{"compound": "NaFeO₂ (sodium ferrite)", "space_group": "C2/m, no. 12", "system": "Zn_Na, 1 in 8", "method": "DFT (PBE)", "substitution energy [eV]": 1.17}
{"compound": "ZrTaC₂", "space_group": "R-3m, no. 166", "system": "V_Ta⁰, 28-atom cell, from the pure elements", "method": "SevenNet-0 (machine-learned potential)", "formation energy [eV]": 5.33}
{"compound": "Mg₃P₂ (trimagnesium diphosphide)", "space_group": "Pn-3m, no. 224", "system": "(111) facet, 10.4 Å film", "method": "PBE+D3", "remark": "doubtful: it includes the strain energy of another functional's geometry", "surface energy [J/m2]": 0.62}
{"compound": "Au₃PS₃", "space_group": "R3c, no. 161", "system": "V_P⁰, 28-atom cell", "method": "DFT (PBEsol)", "remark": "doubtful: the moment doesn't fit the electron count, so bands are partly filled on this k-mesh", "net spin moment of the cell [μB]": 1.221, "largest spin moment on one atom [μB]": 0.141}
{"compound": "Fe2PtNi", "space_group": "Pmmm", "system": "(110) surface, 6.4 Å film", "method": "DFT (PBE)", "surface energy [J/m2]": 1.86}
{"compound": "cubic BAs", "space_group": "F-43m", "system": "(110) surface, 8.5 Å film", "method": "DFT (PBE)", "surface energy [J/m2]": 1.45}
{"compound": "TaWSi₄", "space_group": "F222, no. 22", "method": "DFT (PBEsol)", "lattice constant a [Å]": 4.653, "lattice constant b [Å]": 8.273, "lattice constant c [Å]": 8.649, "density [g/cm³]": 9.518, "mean distance to the nearest neighbour [Å]": 2.531, "mean distance from Ta to its 14 nearest neighbours [Å]": 2.820}
{"compound": "In2Ga3P5", "space_group": "R3m", "system": "(11-20) surface, 7.9 Å film", "method": "DFT-LDA", "electron affinity [eV]": 4.21}
{"compound": "Si₂N₂O (disilicon dinitride oxide)", "system": "film with its surfaces parallel to the (110) planes, about 14 Å thick", "method": "revPBE+D3", "ionization potential [eV]": 6.55}
{"compound": "SnPtSeS3", "system": "sheet", "method": "hybrid DFT (HSE06)", "computed band gap [eV]": 2.12}
{"compound": "FeC₂N₂Te₂", "space_group": "C2/m, no. 12", "system": "nanosheet, 2 layers", "method": "DFT-LDA", "remark": "doubtful", "electron effective mass [m_e]": 0.60}
{"compound": "WMo₂C₃(010) slab", "space_group": "Cm, no. 8", "system": "8.7 Å film", "method": "rev-vdW-DF2", "density of states within about 0.2 eV of the Fermi level [states/eV per atom]": 0.422}
{"compound": "Ag₂NiSn(100) slab", "space_group": "P4/nmm, no. 129", "system": "4.2 Å film", "method": "DFT-LDA", "density of states within about 0.2 eV of the Fermi level [states/eV per atom]": 0.571}
{"compound": "HfTiSe4", "space_group": "C2/m", "system": "sheet, 2 layers", "method": "DFT (PBEsol)", "remark": "doubtful", "density of states within about 0.2 eV of the Fermi level [states/eV per atom]": 0.175}
{"compound": "Pt₂Al₃(10-10) slab", "space_group": "P-3m1, no. 164", "system": "11.0 Å film", "method": "DFT (PBEsol)", "remark": "doubtful: the k-mesh, or the interpolation on it, may be too coarse", "density of states within about 0.2 eV of the Fermi level [states/eV per atom]": 0.293}
{"compound": "Ta₅NbC₃N₃(010) slab", "space_group": "Amm2, no. 38", "system": "13.6 Å film", "method": "DFT (r2SCAN)", "surface energy [J/m2]": 3.35}